Within r2SCAN meta-GGA, a Mo interstitial defect (Moᵢ) in CuAu-ordered Ga₀.₅Al₀.₅As (P-4m2, no. 115) (an ordered alloy) is found to have a shortest Mo–Ga bond length, q = +2 of 2.63 Å, a shortest Mo–Ga bond length, q = +1 of 2.57 Å and a shortest Mo–Ga bond length, q = 0 of 2.52 Å.

Interstitial Mo in zinc-blende GaAs (F-43m) was studied in DD-RSH-CAM, where its shortest Mo–Ga bond length, q = +2 equals 2.57 Å, its shortest Mo–Ga bond length, q = +1 equals 2.53 Å and its shortest Mo–Ga bond length, q = 0 equals 2.53 Å.